First-principles data

According to HSE06, Mo3As2O12 (P21/c) has an electronic permittivity of 3.40, a lowest optical vibration at Γ of 29 cm⁻¹ and a highest vibration at Γ, with the longitudinal shift of 1059 cm⁻¹. At the r²SCAN level, Hf2Ba3O7 (I4/mmm, No. 139) shows an electronic permittivity of 4.16, a lowest optical vibration at Γ of 64 cm⁻¹, a highest vibration at Γ, with the longitudinal shift of 685 cm⁻¹, a mean frequency of the polar vibrations of 150 cm⁻¹ and a least principal static permittivity of 21.6. According to r²SCAN, La2SiO5 (P2_1/c, No. 14) has an electronic permittivity of 3.63, a lowest optical vibration at Γ of 83 cm⁻¹ and a highest vibration at Γ, with the longitudinal shift of 1024 cm⁻¹. According to HSEsol, YAgO2 (P63/mmc) has an electronic permittivity of 4.31, a lowest optical vibration at Γ of 31 cm⁻¹ and a highest vibration at Γ, with the longitudinal shift of 673 cm⁻¹. According to HSE06, on the structure from r2SCAN, SrIrO4 (C2/c) has an electronic permittivity of 4.96. According to HSE06, on the structure from r2SCAN+U+rVV10, inverse trirutile WCr2O6 has an electronic permittivity of 5.62. At the PBE0 level, CaC2-type BaO2 shows an electronic permittivity of 3.21, a lowest optical vibration at Γ of 159 cm⁻¹ and a highest vibration at Γ, with the longitudinal shift of 962 cm⁻¹. According to r²SCAN, Ga3ZnON3 (Pmn2_1, No. 31) has an electronic permittivity of 5.13, a lowest optical vibration at Γ of 88 cm⁻¹, a highest vibration at Γ, with the longitudinal shift of 727 cm⁻¹ and a mean frequency of the polar vibrations of 473 cm⁻¹. According to HSE06, on the structure from r2SCAN+U, Co-åkermanite (CoCa2Si2O7) has an electronic permittivity of 2.83. According to r²SCAN, MgCd3S4 (P-43m) has an electronic permittivity of 4.94. At the HSE06, on the structure from r2SCAN+U level, FeMg3Ge2O8 (Pmc2_1, No. 26) shows an electronic permittivity of 3.11. At the r2SCANh level, Rh2CdO4 (Fd-3m, No. 227) shows an electronic permittivity of 6.27, a lowest optical vibration at Γ of 126 cm⁻¹ and a highest vibration at Γ, with the longitudinal shift of 652 cm⁻¹. According to r²SCAN, Y3Ga5O12 (Ia-3d) has an electronic permittivity of 3.84, a lowest optical vibration at Γ of 105 cm⁻¹ and a highest vibration at Γ, with the longitudinal shift of 750 cm⁻¹. As measured, Y3Ga5O12 (Ia-3d) has an electronic permittivity of 3.72 (garnet). According to HSE06, In5Bi3S12 (P-1, No. 2) has an electronic permittivity of 8.32, a lowest optical vibration at Γ of 21 cm⁻¹ and a highest vibration at Γ, with the longitudinal shift of 343 cm⁻¹. At the r2SCAN0 level, bixbyite Sc2O3 shows an electronic permittivity of 3.76, a lowest optical vibration at Γ of 173 cm⁻¹ and a highest vibration at Γ, with the longitudinal shift of 748 cm⁻¹. When it is measured, the electronic permittivity is 4 (square of refractive index). At the HSE06, on the structure from r2SCAN+U level, Fe2O2(TeO3) (P21/c) shows an electronic permittivity of 5.03. At the r²SCAN level, Ti3GeO8 (C222, No. 21) shows an electronic permittivity of 5.42, a lowest optical vibration at Γ of 126 cm⁻¹, a highest vibration at Γ, with the longitudinal shift of 851 cm⁻¹ and a mean frequency of the polar vibrations of 291 cm⁻¹. At the r2SCANh level, LuBa2SbO6 (Fm-3m, No. 225) shows an electronic permittivity of 3.86, a lowest optical vibration at Γ of 75 cm⁻¹ and a highest vibration at Γ, with the longitudinal shift of 775 cm⁻¹. According to HSE06, double perovskite WMgSr2O6 (I4/m, No. 87) has an electronic permittivity of 3.85, a lowest optical vibration at Γ of -9 cm⁻¹ and a highest vibration at Γ, with the longitudinal shift of 870 cm⁻¹. At the HSE06, on the structure from r2SCAN level, MoCuO4-III (P-1, No. 2) shows an electronic permittivity of 5.27. At the r2SCANh level, MoLuO4 (P-1, No. 2) shows an electronic permittivity of 5.01, a lowest optical vibration at Γ of 112 cm⁻¹ and a highest vibration at Γ, with the longitudinal shift of 872 cm⁻¹. According to r2SCAN+U, CsV3O6(SeO3)2 (P63) has an electronic permittivity of 4.22, a lowest optical vibration at Γ of 49 cm⁻¹ and a highest vibration at Γ, with the longitudinal shift of 973 cm⁻¹. According to HSEsol, Mg2CdZn2Se5 (Imm2) has an electronic permittivity of 5.31, a lowest optical vibration at Γ of 47 cm⁻¹ and a highest vibration at Γ, with the longitudinal shift of 327 cm⁻¹. At the HSE06, on the structure from r2SCAN+U level, Ni2CoP2O8 (P2_1, No. 4) shows an electronic permittivity of 3.13. According to r²SCAN, Nb3Li3TeO12 (R3, No. 146) has an electronic permittivity of 4.96, a lowest optical vibration at Γ of 129 cm⁻¹, a highest vibration at Γ, with the longitudinal shift of 915 cm⁻¹, a lowest polar vibration of 129 cm⁻¹ and a static birefringence of 1.13. According to HSE06, V2Tl4O7 (P-3m1, No. 164) has an electronic permittivity of 4.53, a lowest optical vibration at Γ of 11 cm⁻¹ and a highest vibration at Γ, with the longitudinal shift of 924 cm⁻¹. According to HSE06, In2S3 (Imm2, No. 44) has an electronic permittivity of 5.04, a lowest optical vibration at Γ of 48 cm⁻¹ and a highest vibration at Γ, with the longitudinal shift of 393 cm⁻¹. Measurements on In2S3 (I41/amd) find an electronic permittivity of 6.5. According to r2SCANh, CuTaO3 (R-3c) has an electronic permittivity of 6.67, a lowest optical vibration at Γ of 45 cm⁻¹ and a highest vibration at Γ, with the longitudinal shift of 879 cm⁻¹. According to HSE06, on the structure from r2SCAN+U, Mn3Ni2O8 (C2/m, No. 12) has an electronic permittivity of 6.18. At the r²SCAN level, Cu2Nb8O21 (C2/m) shows an electronic permittivity of 7.41, a lowest optical vibration at Γ of 55 cm⁻¹, a highest vibration at Γ, with the longitudinal shift of 978 cm⁻¹ and a mean frequency of the polar vibrations of 161 cm⁻¹. At the r²SCAN level, pyrochlore Cd2Sb2O7 shows an electronic permittivity of 4.23, a lowest optical vibration at Γ of 79 cm⁻¹ and a highest vibration at Γ, with the longitudinal shift of 831 cm⁻¹. According to r²SCAN, YScB2O6 (R-3, No. 148) has an electronic permittivity of 3.39, a lowest optical vibration at Γ of 135 cm⁻¹, a highest vibration at Γ, with the longitudinal shift of 1380 cm⁻¹ and a mean frequency of the polar vibrations of 198 cm⁻¹.